Simulation summary

| compound | symmetry | theory | mean As NN distance [angstrom] |
|---|---|---|---|
| monoclinic Al2B3As5 | Cm, no. 8 | GGA-PBEsol | 2.099 |